Mn3 Ni2 O24 P6 V1 in P1 / r2SCAN+U / valence-band effective DOS at room temperature: 4.6e+20 per cm³ / energy separation to the next valence band of the same spin: 0.01 eV / splitting between the highest spin-up and highest spin-down valence states: 0.03 eV
Pa1 Rb3 S8 Sc3 in R-3m / r2SCAN+rVV10 / valence-band effective DOS at room temperature: 4.9e+20 per cm³ / energy separation to the next valence band of the same spin: 2.21 eV / splitting between the highest spin-up and highest spin-down valence states: 2.14 eV
Ce1 I6 In2 Na1 in R3 / r2SCAN+U / valence-band effective DOS at room temperature: 5.4e+19 per cm³ / energy separation to the next valence band of the same spin: 0.14 eV / splitting between the highest spin-up and highest spin-down valence states: 0.00 eV
Ba2CuBr6 in P21/c / r2SCAN+rVV10 / valence-band effective DOS at room temperature: 3e+20 per cm³ / energy separation to the next valence band of the same spin: 0.00 eV / splitting between the highest spin-up and highest spin-down valence states: 0.03 eV
Mn1 Na3 Se6 Ti2 in P-1 / DFT (r2SCAN) / valence-band effective DOS at room temperature: 1.2e+20 per cm³ / energy separation to the next valence band of the same spin: 0.26 eV / splitting between the highest spin-up and highest spin-down valence states: 0.66 eV
Cs2TlUCl8 in P2/m / r2SCAN+U / valence-band effective DOS at room temperature: 3.2e+20 per cm³ / energy separation to the next valence band of the same spin: 0.14 eV / splitting between the highest spin-up and highest spin-down valence states: 0.01 eV
Co1 Na4 O6 Te1 in P2/c / r2SCAN+U / valence-band effective DOS at room temperature: 1.2e+21 per cm³ / energy separation to the next valence band of the same spin: 0.00 eV / splitting between the highest spin-up and highest spin-down valence states: 0.04 eV
BaV2(P2O7)2 in C2/c / r2SCAN+U / valence-band effective DOS at room temperature: 6.3e+20 per cm³ / energy separation to the next valence band of the same spin: 0.00 eV / splitting between the highest spin-up and highest spin-down valence states: 0.22 eV
Np1 Rb4 S8 Sm3 in R-3m / r2SCAN+rVV10 / valence-band effective DOS at room temperature: 1.1e+20 per cm³ / energy separation to the next valence band of the same spin: 0.00 eV / splitting between the highest spin-up and highest spin-down valence states: 1.71 eV
As2 Co2 O8 Sr1 in R-3 / r2SCAN+U / valence-band effective DOS at room temperature: 1.6e+21 per cm³ / energy separation to the next valence band of the same spin: 0.28 eV / splitting between the highest spin-up and highest spin-down valence states: 0.26 eV
C$_{6}$H$_{8}$FeN$_{8}$O$_{2}$S$_{2}$ in C2/c / r2SCAN+rVV10 / valence-band effective DOS at room temperature: 1.2e+21 per cm³ / energy separation to the next valence band of the same spin: 0.00 eV / splitting between the highest spin-up and highest spin-down valence states: 1.39 eV
lithium vanadium pyrophosphate in P2$_{1}$ / r2SCAN+U / valence-band effective DOS at room temperature: 5.4e+20 per cm³ / energy separation to the next valence band of the same spin: 0.00 eV / splitting between the highest spin-up and highest spin-down valence states: 1.70 eV
TlHg2UF6 in Fm-3m / r2SCAN+U / valence-band effective DOS at room temperature: 3.3e+20 per cm³ / energy separation to the next valence band of the same spin: 0.23 eV / splitting between the highest spin-up and highest spin-down valence states: 0.07 eV
Cu1 F6 V1 in P-1 / DFT (r2SCAN) / valence-band effective DOS at room temperature: 5.2e+20 per cm³ / energy separation to the next valence band of the same spin: 0.43 eV / splitting between the highest spin-up and highest spin-down valence states: 1.37 eV
Br8 Cr1 K1 Sn2 in P-1 / r2SCAN+U+rVV10 / valence-band effective DOS at room temperature: 1.7e+20 per cm³ / energy separation to the next valence band of the same spin: 0.18 eV / splitting between the highest spin-up and highest spin-down valence states: 0.00 eV
Hf1 O4 V1 in C2/m / r2SCAN+U / valence-band effective DOS at room temperature: 3.7e+20 per cm³ / energy separation to the next valence band of the same spin: 0.03 eV / splitting between the highest spin-up and highest spin-down valence states: 1.92 eV